Calculated properties

crystal, symmetry, theory, result, experiment
orthorhombic PrTiN2, "Pmmn, orthorhombic", r²SCAN with the coupling to phonons, "Sommerfeld coefficient γ (r2SCAN, SOC-corrected where applicable) 6.82 mJ/(mol K²)", -
eulytine-type bismuth germanate, -, r²SCANh, computed minimum direct energy gap 5.00 eV; computed E_gap with SO coupling 4.50 eV; ρ_calc 7.09 g/cc; energy relative to competing phases -29 meV atom⁻¹, "band gap = 4.1 eV (eulytite, 298 K, approximate value), density = 7.13 g/cm³ (undoped)"